| Crystal | Symmetry | Functional | Result |
|---|---|---|---|
| NaLiBaGeS4 | I-4 | r2SCAN | EFG Vzz (Na) 1.69 ×10²¹ V/m²; asymmetry parameter η of the Na EFG tensor 0.00; magnitude of e²qQ/h at the Na site 4.26 MHz; max. NQR freq. (Na) 2.13 MHz; EFG Vzz (Li) 0.175 ×10²¹ V/m²; asymmetry parameter η of the Li EFG tensor 0.00 |
| Ga2SiO4F2 | Pnma | r2SCAN | EFG Vzz (Ga) -0.96 ×10²¹ V/m²; asymmetry parameter η of the Ga EFG tensor 0.66; magnitude of e²qQ/h at the Ga site 3.98 MHz; max. NQR freq. (Ga) 2.13 MHz; EFG Vzz (Si) 0.62 ×10²¹ V/m²; asymmetry parameter η of the Si EFG tensor 0.46 |
| CaGe3S4 | Cmcm | r2SCAN | EFG Vzz (Ca) -0.60 ×10²¹ V/m²; asymmetry parameter η of the Ca EFG tensor 0.27; magnitude of e²qQ/h at the Ca site 0.596 MHz; max. NQR freq. (Ca) 0.127 MHz |
| Ti6MnBi2 | P-62m | r2SCAN | EFG Vzz (Mn) 3.22 ×10²¹ V/m²; asymmetry parameter η of the Mn EFG tensor 0.06; magnitude of e²qQ/h at the Mn site 25.7 MHz; max. NQR freq. (Mn) 7.69 MHz; EFG Vzz (Bi) 15.0 ×10²¹ V/m²; asymmetry parameter η of the Bi EFG tensor 0.06 |
| Ba3Pt2Zn2As4 | P-3m1 | r²SCAN+rVV10 | EFG Vzz (Zn) -0.05 ×10²¹ V/m²; asymmetry parameter η of the Zn EFG tensor 0.00; magnitude of e²qQ/h at the Zn site 0.138 MHz; max. NQR freq. (Zn) 0.041 MHz |
| CaRhPd2B | P4/mmm | r2SCAN | EFG Vzz (Ca) 0.92 ×10²¹ V/m²; asymmetry parameter η of the Ca EFG tensor 0.00; magnitude of e²qQ/h at the Ca site 0.904 MHz; max. NQR freq. (Ca) 0.194 MHz; EFG Vzz (Rh) -1.10 ×10²¹ V/m²; asymmetry parameter η of the Rh EFG tensor 0.00 |
| YMnGa2 | Cmcm | r2SCAN | EFG Vzz (Y) -0.68 ×10²¹ V/m²; asymmetry parameter η of the Y EFG tensor 0.41; EFG Vzz (Mn) 1.71 ×10²¹ V/m²; asymmetry parameter η of the Mn EFG tensor 0.97; magnitude of e²qQ/h at the Mn site 13.6 MHz; max. NQR freq. (Mn) 3.61 MHz |
| K3B6O10Cl | R3m | r2SCAN | EFG Vzz (K) 1.67 ×10²¹ V/m²; asymmetry parameter η of the K EFG tensor 0.19; magnitude of e²qQ/h at the K site 2.44 MHz; max. NQR freq. (K) 1.23 MHz; EFG Vzz (Cl) -1.36 ×10²¹ V/m²; asymmetry parameter η of the Cl EFG tensor 0.00 |
| CsRbNaAs | P-3m1 | r²SCAN+rVV10 | EFG Vzz (As) -0.34 ×10²¹ V/m²; asymmetry parameter η of the As EFG tensor 0.00; magnitude of e²qQ/h at the As site 2.59 MHz; max. NQR freq. (As) 1.29 MHz |
| Na2Pt3O8 | C2/m | r2SCAN | EFG Vzz (Na) -0.49 ×10²¹ V/m²; asymmetry parameter η of the Na EFG tensor 0.77; magnitude of e²qQ/h at the Na site 1.23 MHz; max. NQR freq. (Na) 0.671 MHz |
| Na2Li2ZnTeO6 | C2 | r2SCAN | EFG Vzz (Zn) -3.55 ×10²¹ V/m²; asymmetry parameter η of the Zn EFG tensor 0.86; magnitude of e²qQ/h at the Zn site 10.5 MHz; max. NQR freq. (Zn) 2.83 MHz; EFG Vzz (Te) -1.15 ×10²¹ V/m²; asymmetry parameter η of the Te EFG tensor 0.67 |
| La3Zn4Ge2 | C2/m | r2SCAN | EFG Vzz (Ge) -5.92 ×10²¹ V/m²; asymmetry parameter η of the Ge EFG tensor 0.24; magnitude of e²qQ/h at the Ge site 28.1 MHz; max. NQR freq. (Ge) 4.66 MHz |